Simulation summary

r2SCAN predicts that a regular Si-Si bond near the SiO2/Si0.5Ge0.5(001) interface with Si0.5Ge0.5 strained to Si (1.6 Å into the Si0.5Ge0.5 from interface 1, total charge +1, reaction: Si-H-Si → Si-Si + H on a nearby anion) (remark: one path at one site in one model; not checked against measurements) has a forward barrier of 1.44 eV. HSE06 predicts that an O vacancy near the interface of monoclinic HfO2(001) on amorphous SiO2 (2.2 Å into the amorphous SiO2 from interface 1, total charge 0, reaction: among the atoms of Si-Si + HF, a step that breaks Hf-F, O-Si, Si-F, Si-O and Si-H and forms Si-H and Si-F) (remark: one path at one site in one model; a more direct path may be much lower; not checked against measurements) has a forward barrier of 2.31 eV and a reverse barrier of 0.42 eV. HSE06 predicts that a regular O atom near the interface of amorphous HfO2 on amorphous InGaZn4O7 (1.8 Å into the amorphous HfO2 from interface 1, total charge +1, reaction: O-H → H on another O, sought towards the channel's middle) (remark: one path at one site in one model; not checked against measurements) has a forward barrier of 0.34 eV, a reverse barrier of 0.37 eV and a reaction energy (final less initial state) of -0.03 eV. r2SCAN gives V_O near the a-Al2O3/a-In3GaZn2O8 interface (1.3 Å into the amorphous In3GaZn2O8 from interface 1, total charge +2, reaction: H in the O vacancy + H on a nearby anion → the vacancy + H2) (remark: one path at one site in one model; not checked against measurements) a forward barrier of 1.15 eV, a reverse barrier of 0.77 eV and a reaction energy (final less initial state) of 0.38 eV. LC-ωPBE predicts that a Si dangling bond (backed by three Si, a centre of the Pb family) near the interface of SiO2/Si(001) (model 2) (1.1 Å into the Si from interface 1, total charge 0, reaction: Si• + H2 → Si-H + H) (remark: one path at one site in one model; the released atom ends up bonded, not free; the same calculation in HSE06 missed its lab check) has a forward barrier of 1.21 eV. HISS gives V_O near the a-Al2O3/a-InGaZnO4 interface (6.4 Å into the amorphous InGaZnO4 from interface 1, total charge +2, reaction: H in the O vacancy + H on a nearby anion → the vacancy + H2) (remark: one path at one site in one model; may include a change elsewhere in the stack; not checked against measurements) a forward barrier of 0.63 eV, a reverse barrier of 0.46 eV and a reaction energy (final less initial state) of 0.16 eV. HSE06 predicts that an O vacancy near the interface of SiO2 on the polar faces of 4H-SiC (5.2 Å into the amorphous SiO2 from interface 1, the Si face, (0001), of 4H-SiC against SiO2, total charge 0, reaction: Si-Si + H2O → Si-OH + H-Si) (remark: one path at one site in one model; not checked against measurements) has a forward barrier of 1.23 eV, a reverse barrier of 3.18 eV and a reaction energy (final less initial state) of -1.95 eV. HSE06 gives a near-interface N dangling bond with two Si back bonds for Si3N4 on polar-oriented GaN (2.4 Å into the amorphous Si3N4 from interface 2, the N face, (000-1), of GaN against Si3N4, total charge 0, reaction: N• + H2 → N-H + H) (remark: one path at one site in one model; the released atom ends up bonded, not free; not checked against measurements) a forward barrier of 0.94 eV.